First-principles data

compound & symmetry & functional & theoretical bandgap energy [eV] & experimental value \\
\hline
C$_5$H$_4$ClNO$_2$ & P2$_1$/c, monoclinic & r2SCAN+rVV10 & 2.9 & - \\
CuF$_7$Na$_3$ & Cm, monoclinic & DFT-r2SCAN & 0.3 & - \\
Br$_5$ClTiTl$_2$ & I4mm, tetragonal & DFT-HSE06 & 2.5 & - \\
C6H2K2N2O4 & Pnma & r2SCAN+rVV10 & 2.6 & - \\
InMg$_2$Sc & P4/mmm, tetragonal & DFT-r2SCAN & 0.0 & - \\
Cl$_7$Ga$_3$ & Pna2$_1$, orthorhombic & DFT-HSE06 & 5.1 & - \\
B$_5$EuO$_{10}$Zn & P2$_1$/c, monoclinic & DFT-HSE06 & 3.1 & - \\
LaPd$_6$Te$_2$ & I4mm, tetragonal & DFT-r2SCAN & 0.0 & - \\
Br$_3$NaRb$_2$ & C2/c, monoclinic & r2SCAN+rVV10 & 4.6 & - \\
Li$_2$Na$_3$O$_6$Pu & C2/m, monoclinic & r2SCAN+U & 2.2 & - \\
CaO$_6$Sr$_2$Ta & P2$_1$/c, monoclinic & DFT-HSE06 & 0.4 & - \\
Au$_3$Ba$_2$Cu & Fmmm, orthorhombic & DFT-r2SCAN & 0.0 & - \\
K$_2$Np$_2$O$_7$ & Imma, orthorhombic & DFT-HSE06 & 3.5 & - \\
ScFe3Co8Ga4 & R-3m & DFT-r2SCAN & 0.0 & - \\
delta′-O$_3$SiSr & - & DFT-HSE06 & 6.5 & - \\
CrIrMnTi & F-43m, cubic & DFT-r2SCAN & 0.0 & - \\
AgNbO$_6$Te & P-31c, trigonal & DFT-HSE06 & 2.0 & - \\
BaS$_4$SnZn & Fdd2, orthorhombic & r2SCAN+rVV10 & 2.8 & band gap = 3.25 eV (orthorhombic) \\
Li5SbO4 & P21/m & DFT-r2SCAN & 3.4 & - \\
CuF$_5$Rb$_2$ & P4/mmm, tetragonal & DFT-HSE06 & 3.6 & - \\
Sr2CuIrO6 & I4/m & r2SCAN+U & 0.7 & - \\
H$_6$LaNaNi & P3m1, trigonal & DFT-HSE06 & 1.9 & - \\
Br$_7$Mn$_2$Tl$_2$ & P-1, triclinic & DFT-HSE06 & 0.5 & - \\
Al$_4$Ca$_3$Ni$_4$ & I-43m, cubic & DFT-r2SCAN & 0.0 & - \\